Simulation summary

crystal	symmetry	method	formation energy [eV/atom]
VFe4Ga	C2/m	r2SCAN	-0.10
Y8C5	C2/m	r2SCAN	-0.37